Computed values

Q: What does rev-vdW-DF2 give for HF(a) → F(a) + H(a) on the Mo(110) surface predosed with oxygen to a coverage of 10.7 atoms/nm² (periodic surface cell of 1.12 square nanometres) (remark: the layer has a lower arrangement that the search missed)?
A: The breaking F-H bond distance at the TS is 1.18 Å, the absolute value of the transition-state imaginary frequency, frozen slab is 1021 cm-1, the Bader charge on the adsorbate in the transition state (net) is -0.38 e and the ZPE(TS) − ZPE(reactant state) is -0.15 eV.